compound  case  functional  remark  result
pristine p(2×2)-reconstructed Si(100) with buckled dimers  C atom (in C2H6ClSi; bonded to 3 H and Si; one of 2 alike) of reacted SiMe2Cl2 (split into C2H6ClSi (on Si) and Cl (on Si)), coverage 0.85 per nm²  r2SCAN on r2SCAN+rVV10 geometries  other products may be lower  ground-state partial charge on C from Bader analysis -0.69 e; final-state partial charge on C from Bader analysis, including the charge of the core hole -1.39 e; extra electrons in the adsorbate's Bader volumes with the core hole relative to the ground state (overestimate of charge transfer) 0.54
perovskite CaHfO3  (111) film at -2% biaxial strain, space group P21/c, pseudocubic axes a ≤ b ≤ c, single domain at 0 K and fixed strain  LDA  not checked against measurements  ⟨εs⟩ 26.3; zero-frequency dielectric constant for E ⊥ film plane 29.4; static dielectric tensor component εaa 32.9; static dielectric constant along b 23.0; c-axis static κ 23.0